{"formula": "NiLiZn5", "sg": "P4/mmm, #123", "xc": "DFT (PBEsol)", "mean density of states in a window of roughly ±0.2 eV centred on E_F [states/eV per atom]": 0.368, "G_VRH [GPa]": 29.56, "VRH-averaged elastic modulus E [GPa]": 79.55, "elastic constant C11 [GPa]": 164.1, "elastic constant C12 [GPa]": 12.00, "elastic constant C13 [GPa]": 77.61}
{"formula": "Ge3Te4", "sg": "R-3m, #166", "case": "constrained to the Sn3Te4 lattice", "xc": "r²SCAN+rVV10", "mean density of states in a window of roughly ±0.2 eV centred on E_F [states/eV per atom]": 0.603}
{"formula": "L12 TaRh3", "case": "under uniaxial strain of -1.2% in the [001] direction", "xc": "DFT (PBEsol)", "mean density of states in a window of roughly ±0.2 eV centred on E_F [states/eV per atom]": 0.516, "average Fermi velocity [10⁵ m/s]": 5.403, "E_strain [meV atom⁻¹]": 2.230, "uniaxial tensile stress (negative in compression) [GPa]": -4.155}
{"formula": "In4NPAs2", "sg": "P3m1, #156", "case": "+1.5% equibiaxial strain in (10-10)", "xc": "r2SCAN meta-GGA", "mean density of states in a window of roughly ±0.2 eV centred on E_F [states/eV per atom]": 0.088, "E_strain [meV atom⁻¹]": 3.928, "direction-averaged in-plane stress σ_ip (positive for tension) [GPa]": 1.730}
{"formula": "ScW5", "sg": "Cmmm", "xc": "HSE06 hybrid DFT", "mean density of states in a window of roughly ±0.2 eV centred on E_F [states/eV per atom]": 0.530}
{"formula": "platinum digermanide (PtGe2)", "sg": "Pnnm, #58", "xc": "DFT-LDA", "mean density of states in a window of roughly ±0.2 eV centred on E_F [states/eV per atom]": 0.356}
{"formula": "HfZrMo2Si2", "sg": "Cm, #8", "case": "constrained to the HfZrTa2Si2 lattice", "xc": "r²SCAN+SOC", "mean density of states in a window of roughly ±0.2 eV centred on E_F [states/eV per atom]": 0.582}
{"formula": "Nb2CrMn", "sg": "Fm-3m", "case": "on the lattice of Nb2CrRu", "xc": "r²SCAN+rVV10", "mean density of states in a window of roughly ±0.2 eV centred on E_F [states/eV per atom]": 0.555, "spin polarization near the Fermi level [%]": -63.37, "largest atomic spin magnetic moment [μ_B]": 1.053}
{"formula": "rock-salt titanium monocarbide", "xc": "r²SCAN-L", "mean density of states in a window of roughly ±0.2 eV centred on E_F [states/eV per atom]": 0.137}
{"formula": "CaMgPd2Ge2", "sg": "P-3m1", "xc": "GAM", "mean density of states in a window of roughly ±0.2 eV centred on E_F [states/eV per atom]": 0.434}
{"formula": "PdIn2", "sg": "R-3m, #166", "xc": "DFT-LDA", "mean density of states in a window of roughly ±0.2 eV centred on E_F [states/eV per atom]": 0.384, "average Fermi velocity [10⁵ m/s]": 8.877}
{"formula": "Ta4Mo5", "sg": "P-3m1, #164", "xc": "rSCAN", "mean density of states in a window of roughly ±0.2 eV centred on E_F [states/eV per atom]": 0.548}
{"formula": "Hf2W3", "sg": "R-3m, #166", "case": "constrained to the Ti2W3 lattice", "xc": "DFT-LDA", "mean density of states in a window of roughly ±0.2 eV centred on E_F [states/eV per atom]": 0.763}
{"formula": "TiVSi", "sg": "P4/nmm", "case": "+2% uniaxial strain along [100], other dimensions held", "xc": "HSEsol", "mean density of states in a window of roughly ±0.2 eV centred on E_F [states/eV per atom]": 0.418, "E_strain [meV atom⁻¹]": 3.228, "uniaxial tensile stress (negative in compression) [GPa]": 3.674}
{"formula": "CaFe2Si2", "sg": "I4/mmm, #139", "case": "under uniaxial strain of +1% in the [100] direction", "xc": "PBEsol+SOC", "mean density of states in a window of roughly ±0.2 eV centred on E_F [states/eV per atom]": 0.867, "largest atomic spin magnetic moment [μ_B]": 1.473, "largest magnitude of the atomic orbital moment μ_L [μ_B]": 0.044}
{"formula": "Cu3Ga2Al", "sg": "P4/mmm, #123", "case": "constrained to the Ni3Ga2Al lattice", "xc": "HSE06 hybrid DFT", "mean density of states in a window of roughly ±0.2 eV centred on E_F [states/eV per atom]": 0.200}
{"formula": "ZrTi2CuO", "sg": "I4/mcm, #140", "case": "constrained to the ZrTi2PdO lattice", "xc": "HISS", "mean density of states in a window of roughly ±0.2 eV centred on E_F [states/eV per atom]": 0.516}
{"formula": "NiAs-type NbS", "sg": "P63/mmc", "case": "+1% uniaxial strain along [1-100]", "xc": "r2SCAN meta-GGA", "mean density of states in a window of roughly ±0.2 eV centred on E_F [states/eV per atom]": 0.647, "average Fermi velocity [10⁵ m/s]": 5.363, "E_strain [meV atom⁻¹]": 0.653, "uniaxial tensile stress (negative in compression) [GPa]": 1.671}
{"formula": "Mo2NiRh", "sg": "Cmmm, #65", "xc": "DFT (PBEsol)", "mean density of states in a window of roughly ±0.2 eV centred on E_F [states/eV per atom]": 0.874, "average Fermi velocity [10⁵ m/s]": 3.628, "G_VRH [GPa]": 131.7, "VRH-averaged elastic modulus E [GPa]": 341.4, "free-carrier plasma energy averaged over all directions [eV]": 6.144, "(ρλ)_avg over directions [10⁻¹⁶ Ω m²]": 7.133}
{"formula": "NiPd2Zn", "sg": "Fm-3m, #225", "case": "constrained to the NiAu2Zn lattice", "xc": "DFT (PBEsol)", "mean density of states in a window of roughly ±0.2 eV centred on E_F [states/eV per atom]": 1.192, "average Fermi velocity [10⁵ m/s]": 1.729, "spin polarization near the Fermi level [%]": -70.82, "largest atomic spin magnetic moment [μ_B]": 0.561, "free-carrier plasma energy averaged over all directions [eV]": 3.936, "(ρλ)_avg over directions [10⁻¹⁶ Ω m²]": 12.32}
{"formula": "NiAlGe", "sg": "F-43m, #216", "case": "under uniaxial strain of +2.4% in the [110] direction", "xc": "HSEsol", "mean density of states in a window of roughly ±0.2 eV centred on E_F [states/eV per atom]": 0.266, "average Fermi velocity [10⁵ m/s]": 11.14, "E_strain [meV atom⁻¹]": 3.804, "uniaxial tensile stress (negative in compression) [GPa]": 4.191}
{"formula": "Ti3Pt2NiGa3", "sg": "P-62m, #189", "xc": "r²SCAN-L", "mean density of states in a window of roughly ±0.2 eV centred on E_F [states/eV per atom]": 0.604}
{"formula": "InB3Sb2As2", "sg": "Amm2", "case": "-4.5% biaxial strain in the (001) plane, other dimensions held", "xc": "TM", "remark": "doubtful: it relaxed to a cell whose proportions differ from the given one's by over 8%", "mean density of states in a window of roughly ±0.2 eV centred on E_F [states/eV per atom]": 0.177, "E_strain [meV atom⁻¹]": 54.69, "direction-averaged in-plane stress σ_ip (positive for tension) [GPa]": -11.68}
{"formula": "B2 CoFe", "sg": "Pm-3m, #221", "xc": "r2SCAN meta-GGA", "mean density of states in a window of roughly ±0.2 eV centred on E_F [states/eV per atom]": 0.342, "average Fermi velocity [10⁵ m/s]": 6.661, "spin polarization near the Fermi level [%]": -25.07, "largest atomic spin magnetic moment [μ_B]": 3.102, "expt.": "ordered moment 2.9 μB (for Fe)"}